1. InGa3NSb3 (Cm): r²SCAN avg. NN distance at the N site (5 neighbors) 2.436 angstrom